Calculated properties

* amorphous InGaZnO4, O atom (bonded to 1 In, 1 Ga and 1 Zn; 3.46 Å from the defect) at interstitial H (charge -1; as a hydroxyl; nearest metals Zn at 2.4 Å, Ga at 2.6 Å, In at 2.6 Å, In at 2.9 Å and Zn at 3.2 Å): LAK on r2SCAN geometries (remark: such values missed their lab check; a learned potential made the glass; it may ionize in a larger cell; metals trap two of the electrons, and in HSE06 such forms are almost never as stable as charge +1; includes a lasting rearrangement of the glass) ¹⁷O quadrupolar coupling constant C_Q 5.25 MHz
* Mo2 adsorbed on NH₂-terminated α-cristobalite SiO₂(101) with 4.9 groups per nm², unreacted with the surface: r2SCAN+rVV10 (remark: this method missed its lab check; may include a change of the surface itself; the surface is metastable, as it has a lower form) energy of the heaped or upright form less the flat-lying form -0.10 eV
* AlTi₂N (No. 194), vacancy-mediated migration of Mo, on Al's site, paired with a vacancy of Al: optB86b-vdW on r2SCAN geometries (remark: not checked against measurements; activation energies built on it missed their lab check) barrier to migration parallel to the (001) plane 0.86 eV, peak energy of the highest impurity–vacancy exchange step, measured from the most strongly bound impurity–vacancy pair 0.86 eV
* gas-phase abstraction Ru(dmbd)(CO)3 + OH → Ru(CH3C(CH2)C(CH2)CH2)(CO)3 + H2O, dmbd: 2,3-dimethylbutadiene: r2SCAN-D4//ωB97X-D3(BJ) (remark: the same calculation in ωB97M-V missed its lab check on transition metals' reaction enthalpies) enthalpy change from reactants to products at 298 K -110.8 kJ mol⁻¹
* amorphous 2:1:2 indium-gallium-zinc oxide, In atom (bonded to 5 O and 1 H; to 5 O without the defect; 1.96 Å from the defect) at interstitial H (charge -1; as H on metal; nearest metals In at 1.9 Å, In at 2.0 Å, Zn at 3.1 Å, Zn at 3.3 Å and Zn at 3.5 Å): DFT-r2SCAN (remark: such values missed their lab check, which had only other elements; a learned potential made the glass; usually not the lowest form at this charge; includes a lasting rearrangement of the glass) ¹¹⁵In NMR quadrupolar coupling parameter C_Q 187 MHz, EFG asymmetry parameter η 0.64
* InAs, P on the In site, charge +2, no free-carrier scattering, 1e20 defects/cm³: HSE06 (partly with r2SCAN force constants) + T-matrix and Boltzmann transport (remark: the same calculation in r2SCAN missed its lab check on dopants that give free carriers; the defect's scattering is probably a little low) average inverse phonon lifetime due to defects at 0.5 THz 0.046 ns⁻¹, average inverse phonon lifetime due to defects at 1 THz 1.2 ns⁻¹, average inverse phonon lifetime due to defects at 1.5 THz 31 ns⁻¹, average inverse phonon lifetime due to defects at 2 THz 73 ns⁻¹
* ZrCl₂Br⁺ → ZrCl₂⁺ + Br (gas phase): ωB97M-V//ωB97X-D3(BJ) (remark: not checked against measurements) dissociation energy (T = 0 K) 3.88 eV
* aqueous reaction C6H15FSi4 (SMILES F[Si]12C[SiH]3C[SiH](C[SiH](C3)C1)C2) + H2O → C6H17FOSi4 (SMILES C[SiH]1C[SiH]2C[SiH](C1)C[Si](O)(F)C2), undissociated molecules at 1 mol/L in pure water, no explicit solvent: ωB97M-V/SMD//B3LYP-D4 (remark: checked against only a few measurements) change in Gibbs energy on reaction at 25 °C -57.8 kJ mol⁻¹, electronic energy change of the reaction -84.1 kJ mol⁻¹